First-principles data

HfSe$_{3}$ (space group P2$_{1}$/m, no. 11) (+0.75% uniaxial strain along [010]) was studied in HSE06+D3, where its V/N equals 23.8 Å^3/atom.